DFT results

Within DFT-HSE06, MgZnO2 (space group P4/mmm) (3 + 3 superlattice) is found to have a volume of 10 Å³/atom.